DFT results

- ceria (CeO₂), -1.6% biaxial strain parallel to (001): optB88-vdW energy relative to the unstrained structure 7.318 meV/atom, half-trace of the in-plane stress tensor (compression negative) -5.428 GPa
- Bi2 S1 Sb2 Se1 Te4 in Cm, ε = +2% along [001], all other strain components zero: rVV10 energy relative to the unstrained structure 2.833 meV/atom, longitudinal stress in uniaxial tension (+) or compression (−) 1.354 GPa
- tetragonal AgInS₂, ε_[100] = -1%, uniaxial: DFT-PBEsol energy relative to the unstrained structure 0.196 meV/atom, longitudinal stress in uniaxial tension (+) or compression (−) -0.259 GPa
- Ca1 S1 in P6₃/mmc, ε = +1% along [112̄0], all other strain components zero: DFT-r2SCAN energy relative to the unstrained structure 0.692 meV/atom, longitudinal stress in uniaxial tension (+) or compression (−) 1.075 GPa
- RbScGeCl6 in P312, -1.5% biaxial strain in the (10-10) plane: DFT-r2SCAN energy relative to the unstrained structure 0.691 meV/atom, half-trace of the in-plane stress tensor (compression negative) -0.236 GPa
- ferroelectric LiNbO3 in R3c, -2% biaxial strain in the (0001) plane: DFT-PBEsol energy relative to the unstrained structure 6.006 meV/atom, half-trace of the in-plane stress tensor (compression negative) -4.744 GPa
- Ca2 Mg1 N2 in C2/m, -1% biaxial strain parallel to (001): AM05 energy relative to the unstrained structure 1.739 meV/atom, half-trace of the in-plane stress tensor (compression negative) -1.576 GPa
- Ge2 Pb2 S1 Te3 in R3m, +2.4% biaxial strain parallel to (0001): DFT-r2SCAN energy relative to the unstrained structure 7.442 meV/atom, half-trace of the in-plane stress tensor (compression negative) 1.651 GPa
- C3 Si2 Ti1 in I4̄m2, ε = +1.5% along [001], all other strain components zero: MACE-MPA-0+D3(BJ) (machine-learned potential) energy relative to the unstrained structure 1.864 meV/atom, longitudinal stress in uniaxial tension (+) or compression (−) 3.556 GPa
- phenacite-type Ge₃N₄, strained +3.6% in shear between [11̄00] and [112̄0]: DFT-r2SCAN energy relative to the unstrained structure 3.899 meV/atom, σ_shear 2.827 GPa
- 3R-MoSe₂ in R3m, ε_[0001] = -1.6%, uniaxial: rev-vdW-DF2 energy relative to the unstrained structure 0.920 meV/atom, longitudinal stress in uniaxial tension (+) or compression (−) -0.790 GPa
- As3 Au4 P1 Sr4 in Imm2, -0.5% biaxial strain parallel to (001): DFT-PBEsol energy relative to the unstrained structure 0.290 meV/atom, half-trace of the in-plane stress tensor (compression negative) -0.376 GPa
- Mg4 O5 Zn1 in I4/mmm, +1.2% biaxial strain parallel to (001): DFT-r2SCAN energy relative to the unstrained structure 2.514 meV/atom, half-trace of the in-plane stress tensor (compression negative) 3.709 GPa
- Cd1 Mg1 Se2 in P4̄m2, ε_biax = -3.6% in the (001) plane, all other strains zero: TM energy relative to the unstrained structure 26.96 meV/atom, half-trace of the in-plane stress tensor (compression negative) -4.592 GPa
- As1 B2 P1 in I4̄2d, +1.6% biaxial strain parallel to (100): GFN1-xTB (tight binding) energy relative to the unstrained structure 6.350 meV/atom, half-trace of the in-plane stress tensor (compression negative) 4.966 GPa
- CuAu-I GaAlAs₂, -0.75% biaxial strain parallel to (100): DFT (LDA) energy relative to the unstrained structure 1.222 meV/atom, half-trace of the in-plane stress tensor (compression negative) -1.173 GPa